First-principles data

Within PET-OMAD-S+D3(BJ) (machine-learned potential), substitutional In on the Mg site in CsRbMg2Bi2 (#99) (1 in 8) is found to have a substitution energy of 0.73 eV.

V2RhPt3 (#25) was studied in PET-OMat-S (machine-learned potential), where its lowest optical phonon frequency at Γ (imaginary shown as negative) equals 61.38 cm⁻¹.

Ge substituting for Si in CaAlSi (I41md) (1 in 10) was studied in GGA-PBEsol, where its DOS within ~0.4 eV of EF equals 0.373 states/eV per atom.

ScCo4Sn2Ge4 (I-42m) was studied in MS0, where its theoretical Eg equals 0.00 eV.

Within r2SCAN meta-GGA, P substituting for O in rock-salt BaO (Fm-3m) (1 in 16) is found to have a substitution energy of 5.64 eV.

Within PET-OMat-S (machine-learned potential), substitutional Na on the Nb site (site 2 of 2) in monoclinic niobium(IV) telluride (1 in 9) is found to have a substitution energy of 1.74 eV.

Within r2SCAN meta-GGA, neutral antisite Co on the Sb sublattice (next to 2 Co) in Co3AuSb12 (#148) (32-atom cell) is found to have a maximum change in position of a host atom of 0.358 Å.

Within GGA-PBEsol, HfSc2Pt2Ag3 (#38) is found to have a longitudinal wave velocity of the polycrystalline aggregate of 4.149 km s⁻¹, a transverse elastic wave velocity in the polycrystal of 2.156 km s⁻¹ and a θD from the mean sound velocity of 272.3 K.

A (110) film of MgScZr2 (about 9 Å thick, with Cd for the outermost Mg) was studied in v2-sregTM, where its DOS within ~0.2 eV of EF equals 1.377 states/eV per atom.

Within HSE06 hybrid DFT, a (100)-cut slab of SrAg5In (about 7 Å thick) is found to have a theoretical Eg of 0.00 eV.

A neutral native Pd interstitial in LaPd8Cu4 (#12) (26-atom cell, from the pure elements) was studied in HSE06 hybrid DFT (remark: doubtful: it includes the strain energy of another functional's geometry), where its E_form equals 2.18 eV.

As substituting for Te (site 2 of 3) in Mg3Cd2ZnTe6 (P-4m2) (1 in 24) was studied in DFT-LDA (remark: doubtful: the moment doesn't fit the electron count, so bands are partly filled on this k-mesh), where its total magnetic moment per cell equals 0.632 Bohr magnetons and its highest spin magnetic moment among all atomic sites equals 0.224 Bohr magnetons.

Neutral antisite Ga on the Te sublattice in a sheet of HgGaTeI (36-atom cell) was studied in r2SCAN meta-GGA, where its total magnetic moment per cell equals 1 Bohr magnetons and its highest spin magnetic moment among all atomic sites equals 0.127 Bohr magnetons.

Pb4GeTe5 (100) (#79) (15.0 Å film) was studied in DFT-LDA (remark: doubtful: it includes the strain energy of another functional's geometry), where its surface formation energy equals 0.35 J/m².

Within r2SCAN meta-GGA, a neutral vacancy on the Rh sublattice in a sheet of RhGaSe3 (20-atom cell, from the pure elements) (remark: doubtful: the cell, or its vacuum, may be too small for this result) is found to have an E_form of 2.55 eV.

Within r2SCAN meta-GGA, substitutional P on the C site in Nb4C2SiGe (#187) (1 in 8) is found to have a substitution energy of 0.73 eV.